## WRh in P4/mmm, (110) surface, 11.6 Å film
r²SCAN results
surface energy: 3.3 J/m2

## Ti2CuH2 (titanium copper hydride) in I4/mmm
LDA results
computed band gap: 0.0 eV

## InGaZnO4 in R3m, Ca substituting for In, 1 in 4
HSE06 results
computed widest gap near the Fermi level: 2.911 eV
computed gap between filled and empty levels: 0.000 eV
net spin moment of the cell: 1 μB
largest spin moment on one atom: 0.089 μB
observed: undoped InGaZnO4 (phase not stated): band gap 3.4 eV

## Nb5WC2N4 in Imm2, substitutional Ti on the Nb site (TiNb) (site 1 of 3), 1/10 substitution
GGA-PBEsol results
density of states within about 0.4 eV of the Fermi level: 0.380 states/eV per atom

## Mg2CdHgTe3Se in P1
GGA-PBEsol results
formation energy: -0.6 eV/atom

## YFe2BSi in I4mm, neutral B vacancy, 25-atom cell, from the pure elements
r²SCAN results
formation energy: 2.1 eV

## Sc6GeS5 (010) surface in C2/m, d_slab = 11.0 Å
HSE12s results
remark: doubtful: it includes the strain energy of another functional's geometry
surface energy: 1.0 J/m2

## In7Te10 (indium telluride) in R32, substitutional Bi on the Te site (BiTe) (site 2 of 5), 1/20 substitution
r²SCAN results
lattice constant a: 15.33 Å
lattice constant c: 19.37 Å
mean distance from the doped site to its 2 nearest neighbours: 2.918 Å
change in volume per atom: 1.696 %

## Cs2PbF2Cl2 in I4/mmm
LDA results
computed smallest direct gap: 3.136 eV

## Heusler ScPd2Al (110) surface, d_slab = 6.7 Å
HSE06 results
work function: 4.1 eV

## HfSn3S8 (hafnium tin sulfide) in Pm, substitutional Nb on the Sn site (NbSn) (site 2 of 3), 1/6 substitution
rVV10 results
substitution energy: -2.1 eV

## TaPt2SSe5 in P3m1, neutral Ta interstitial (Ta(i)), 36-atom supercell, elemental reference states
r2SCAN+SOC results
remark: doubtful: it includes the strain energy of another functional's geometry
formation energy: 0.7 eV

## Nb18SeS17 in R3m
SCAN+rVV10 results
density of states within about 0.4 eV of the Fermi level: 0.585 states/eV per atom

## NiCuAl2 in P4/mmm, (110) surface, 4.1 Å film
HSE06 results
density of states within about 0.2 eV of the Fermi level: 0.215 states/eV per atom

## Si6C in R3m, neutral Si interstitial (Si(i)), Si-rich limit, 42-atom supercell
LDA results
remark: doubtful: it includes the strain energy of another functional's geometry
formation energy: 0.0 eV

## LiTaO3 (lithium tantalum oxide) in Cmcm, substitutional Br on the O site (BrO) (next to 2 Li and 1 Ta), 1/18 substitution
SevenNet-l3i5 (machine-learned potential) results
substitution energy: 3.1 eV

## Ba4SbSe2Br in I4/mmm, neutral Br vacancy (VBr), 32-atom supercell, elemental reference states
GGA-PBEsol results
formation energy: 4.2 eV

## W3RuIr2 in P4/mmm, (101) surface, 10.7 Å film
r²SCAN results
density of states within about 0.2 eV of the Fermi level: 0.804 states/eV per atom

## Co5Ni intermetallic in P-62m, (10-10) surface, d_slab = 11.1 Å
PET-OMat-S (machine-learned potential) results
surface energy: 2.6 J/m2

## Ag2Sn intermetallic in P-62m
HISS results
density of states within about 0.4 eV of the Fermi level: 0.255 states/eV per atom

## Sr5AgO6 (strontium silver oxide) in C2/m, neutral Sr interstitial (Sr(i)), 36-atom supercell, elemental reference states
GAM results
remark: doubtful: it includes the strain energy of another functional's geometry
formation energy: -1.0 eV

## Nb2MoNi intermetallic in P4/mmm, substitutional Ta on the Nb site (TaNb), 1/16 substitution
SCAN+rVV10 results
density of states within about 0.4 eV of the Fermi level: 0.798 states/eV per atom

## WPd12Sn3 intermetallic in P4/mmm
LDA results
density of states within about 0.4 eV of the Fermi level: 0.518 states/eV per atom

## Y2PtAg intermetallic in P4/mmm
r²SCAN results
lattice constant a: 3.544 Å
lattice constant c: 7.150 Å